orthorhombic ZrCu$_{2}$Zn$_{10}$ intermetallic in Fmmm; r²SCAN; mean Bader effective charge Q$_{B}$ of Zr 1.49 e; mean Bader effective charge Q$_{B}$ of Cu -0.29 e; mean Bader effective charge Q$_{B}$ of Zn -0.09 e